Simulation summary

According to PET-OMat-S (machine-learned potential), ordered Si$_{0.5}$Ge$_{0.5}$ (P6$_{3}$/mmc) (at a pressure of 2 GPa) has an enthalpy relative to the wurtzite phase of 313.8 meV per atom.

At the PBE+D3 level, NiAs-type MgTe (P63/mmc) (at 3 GPa) shows an enthalpy relative to the wurtzite phase of -128.1 meV per atom.